Simulation summary

the gas-phase dissociative ionization e⁻ + SiMe2(NHtBu) → SiMe2⁺ + NHtBu + 2 e⁻; ωB97M-V//ωB97X-D3(BJ) (remark: not checked against measurements); thermochemical threshold Eth(0 K): 10.80 eV
the gas-phase dissociative ionization e⁻ + Ru(PhEt)(dmbd) → Ru(PhEt)⁺ + dmbd + 2 e⁻, PhEt: ethylbenzene, dmbd: 2,3-dimethylbutadiene; B2GP-PLYP-D3(BJ)//ωB97X-D3(BJ) (remark: not checked against measurements); thermochemical threshold Eth(0 K): 10.31 eV